Calculated properties

When an O atom (bonded to 1 Ga and 3 Zn at 1.82 to 2.38 Å) in amorphous gallium-zinc oxide (1:5 Ga:Zn) (quenched, defect-free, sample ID 7) is calculated with r2SCAN with semicore states (remark: such values missed their lab check; a learned potential made the glass), the electric quadrupole coupling constant C_Q of the O-17 nucleus is 3.80 MHz.

We ran rev-vdW-DF2 on the reaction Mo((CH3)3CN)2(N(CH3)2)2* → Mo((CH3)3CN)(N(CH3)2)2* + (CH3)3CN* on Mo/Si-terminated tetragonal MoSi2(110) and found that its TS Mo···N distance (bond cleavage) is 2.98 Å, its imaginary frequency of the transition state (magnitude, rigid slab) is 61 1/cm, its net Bader charge of the adsorbate at the transition state is -1.16 e and its ΔE_ZPE‡ for the forward reaction is -0.02 eV.

We ran HISS on interstitial H near the interface of Al2O3 on cation-terminated In0.5Ga0.5As(001) (4.4 Å into the amorphous Al2O3 from interface 1, the upper cation-terminated (001) face of In0.5Ga0.5As against Al2O3, bonded to 1 O at charge +1, bonded to 1 Al at charge -1, Fermi level at the VBM of In0.5Ga0.5As, against H2 molecules) (remark: one site in one model; not checked against measurements) and found that its ΔEf, charge state 0 is 2.30 eV and its ΔEf, charge state -1 is 1.74 eV.

We ran r2SCAN+rVV10 on the reaction Zn(C2H5)2(g) → ZnC2H5* + C2H5* (dissociative adsorption; ZnC2H5 goes to the N atom and C2H5 to the Ga atom) at two bonded surface atoms (bare Ga and bare N) on pristine GaN(112̄0) (A_cell = 1.14 nm²) (remark: its k-points omit Γ, so the gap may be too wide) and found that its slab HOMO energy vs. vacuum before reaction is -6.22 eV and its vacuum-referenced LUMO level of the slab prior to the reaction is -3.12 eV.

When gaseous Re(NH2) (name: amidorhenium) is calculated with binary-encounter-Bethe (BEB) theory on G0W0 levels//ωB97X-D3(BJ) (remark: not checked against measurements), the electron-impact TICS at 8 eV is 0.321 Å², the electron-impact TICS at 10 eV is 1.19 Å², the electron-impact TICS at 12 eV is 2.40 Å², the electron-impact TICS at 15 eV is 4.05 Å², the electron-impact TICS at 20 eV is 6.26 Å² and the electron-impact TICS at 30 eV is 8.75 Å².

We ran RPBE on r2SCAN geometries on platinum diffusion via vacancies in hafnium(IV) carbide (Fm3̄m) (replacing hafnium, with a hafnium-site vacancy as its partner) (remark: not checked against measurements) and found that its binding energy of the solute–vacancy pair (positive values mean binding) is 2.14 eV.

When the hafnium-vacancy pair (Hf_{Al}–V_{Al}) in aluminium nitride (charge 0, spin 1, about Cs symmetry, nucleus: Hf with 5 N at 1.95 to 2.60 Å, part of the defect, 4.3 Å from the atom with the most spin) is calculated with PBEsol on HSE06 geometries, the spin-up minus spin-down electron count in the atom's Voronoi cell is 0.010 electrons.

We ran r²SCAN on beryllium (P6₃/mmc) (under [101̄0] uniaxial tensile stress) and found that its E (small strain) is 322 GPa.

When the etch step (*O)SiF3 + CHF3(g) → *OCHF2 + SiF4(g) (CHF3 breaking the last Si-O back bond; once the site has reacted with 2 HF) on amorphous SiO₂ slab carrying 4.1 F atoms per nm² of surface (at the Si atom initially coordinated to three F at 1.56, 1.57 and 1.57 Å and one O at 1.60 Å, breaking the 1.60 Å bond, 1.45 nm² supercell) is calculated with r2SCAN+rVV10 (remark: not checked against measurements; a better way to the gas may need less; one patch of a glass that a learned potential made; one site of one small amorphous model; the surface is metastable, as it has a lower form), the desorption energy of the gas-phase product is 0.35 eV.

We ran PBEsol (partly with r2SCAN force constants) + T-matrix and Boltzmann transport on substitutional phosphorus on the oxygen site in baddeleyite-type hafnium(IV) oxide (threefold-coordinated O site, charge state +1, P relaxed off-site into an interstitial–vacancy-like configuration, free-carrier scattering neglected, defect concentration 1×10²⁰ cm⁻³) (remark: the same calculation in r2SCAN missed its lab check on dopants that give free carriers; the defect's scattering is probably a little low; the host's anharmonic force constants fit less well than usual) and found that its average defect scattering rate of 1.5 THz phonons from the force-constant difference alone is 9.8 ns⁻¹, its average defect scattering rate of 2 THz phonons from the force-constant difference alone is 39 ns⁻¹, its average defect scattering rate of 3 THz phonons from the force-constant difference alone is 73 ns⁻¹, its average defect scattering rate of 4 THz phonons from the force-constant difference alone is 84 ns⁻¹, its average defect scattering rate of 6 THz phonons from the force-constant difference alone is 120 ns⁻¹ and its average defect scattering rate of 8 THz phonons from the force-constant difference alone is 120 ns⁻¹.

When diffusion of palladium in bulk copper is calculated with GGA-PBEsol (remark: the same calculation in r2SCAN missed its lab check), the migration energy of the Pd–vacancy pair on Cu sites is 0.98 eV.

We ran r2SCAN+rVV10 on one triplet O2 molecule in non-crystalline Y₂O₃ (at one cell's bottleneck, in a ring of 4 Y and 4 O atoms, centred 1.74 Å from the nearest atom of the undisturbed glass, closest contact O to O 2.08 Å) (remark: not checked against measurements; a learned potential made the glass; the search can miss sites where the gas takes an electron or reacts; for the intact gas, which may also react with the glass; the gas is partly an ion, which semilocal DFT favours; some of the gas's spin passes to the glass; the barrier is only a lower bound for its path) and found that its activation energy of permeability (peak of the lowest-barrier path across the glass, gas-phase reference) is 1.47 eV, its diffusion barrier (highest point on the lowest-barrier path through the glass, relative to the lowest-energy site) is 1.55 eV and its ΔE_ZPE for the barrier to permeation is 0.04 eV.